Calculated properties

compound; case; functional; remark; excess potential energy ΔE_pot over the pristine lattice at the trajectory's highest-energy snapshot [eV]
Si2N2O; Si recoil, sinoite structure, c < b < a, PKA bonded to 3 N and 1 O, 200-atom cell, 0 K, recoil along [0.4 -1 0.14], 32° from the nearest bond direction, impact parameter 0.5 Å to the Si atom 3.0 Å ahead, single trajectory at E_PKA = 56.3 eV; HSE06 on r2SCAN geometries; not checked against measurements; 44.85